DFT results

crystal & symmetry & method & result \\
\hline
ReBiO4 & Cmcm & DFT (PBE) & bulk modulus K 133 GPa \\
LuP3O9 & Cc & r2SCAN meta-GGA & magnetic moment per atom 0.0 μB per atom \\